First-principles data

1. V6AlGe (space group Amm2, #38): HISS calculated Eg 0.00 eV
2. CsSrIrH6 (space group F-43m, #216): GGA-PBEsol calculated Eg 2.88 eV
3. MoPd3Se8 (space group R-3): HSE calculated Eg 0.00 eV
4. ordered Sc0.5Al0.5N (space group P2/m, #10): r²SCAN calculated Eg 1.18 eV
5. CaInO6I (space group P312, #149): r2SCAN+D3(BJ)-ATM calculated Eg 2.98 eV
6. ScZr2Al (space group P4/mmm, #123): HSE calculated Eg 0.00 eV
7. ordered AgBSe0.5Te1.5 (space group C2, #5): HSE calculated Eg 1.82 eV
8. BiScSb2S6 (space group R3m, #160): M08-HX calculated Eg 3.35 eV